Computed values

Se_O in monoclinic zirconium oxide (space group P21/c, monoclinic) (charge -1, spin 1/2, on the O site with 3 Zr at a mean 2.09 Å, about C1 symmetry, nucleus: Zr with 7 O at 2.04 to 2.34 Å and 1 Se at 3.42 Å, 4.03 Å from the atom with the most spin) was studied in PBEsol on HSE06 geometries (remark: hardly checked against measurements for such a metal; the orbital term is left out, and may be large; the isotropic part lacks core polarization), where its axial ⁹¹Zr hyperfine coupling b (A∥ = a + 2b) equals 1.33 MHz.